First-principles data

crystal & space group & system & method & calculated minimum direct band gap [eV] & observed \\
\hline
Ge2Si3 & C2/c & - & HSE06 & 1.893 & - \\
BaLaNO & Pca2$_{1}$, #29 & (100) slab, 11.1 Å film & HSE06 & 1.397 & - \\
InGeS3 & C2/m & sheet, 1 layer & HSE06+D3(BJ) & 2.020 & - \\
beta-lead dioxide & - & (100) slab, 10.0 Å film & HSE06 & 1.402 & - \\
In$_{3}$Ga$_{2}$P$_{4}$Sb & R3m, #160 & (11$\bar{2}$0) slab, 8.2 Å film & vdW-DF3-opt2 & 1.117 & - \\
Ca$_{2}$CdI$_{6}$ (calcium cadmium iodide) & C2/m, #12 & freestanding sheet, 2 layers & r2SCAN+D3(BJ) & 3.245 & - \\
Na2PdH6 & Fm-3m & (111) surface, 16.7 Å film & r2SCAN-L & 3.327 & - \\
HfPtS$_{4}$ (hafnium platinum sulfide) & C2/m, #12 & freestanding sheet, 1 layer & HSE06+D3(BJ) & 2.257 & - \\
FrLuSe$_{2}$ (francium lutetium selenide) & R$\bar{3}$m, #166 & - & HSE06 & 2.819 & - \\
In$_{4}$GaP$_{5}$ (indium gallium phosphide) & I$\bar{4}$, #82 & - & HSE03 & 1.423 & Ga0.2In0.8P (alloy, F-43m): band gap = 1.54 eV (single crystal, 300 K, direct, absorption) \\
Rb$_{2}$PoBr$_{6}$ & Fm$\bar{3}$m, #225 & (111) slab, 18.7 Å film & HSE06 & 3.509 & - \\
thorium tetrachloride & I4$_{1}$/a, #88 & - & r2SCAN & 4.225 & - \\
InHBr & C2/m & - & HSE06 & 2.649 & - \\
Li3YAs2 & P-3m1 & (10-10) surface, 10.9 Å film & HSE06 & 0.942 & - \\
RbLiZnO$_{2}$ (rubidium lithium zinc oxide) & C2/m, #12 & (110) slab, 12.7 Å film & HSE03 & 2.692 & - \\
InGa$_{3}$Al$_{2}$N$_{6}$ (indium gallium aluminum nitride) & C2, #5 & (100) slab, 14.4 Å film & HISS+SOC & 3.620 & - \\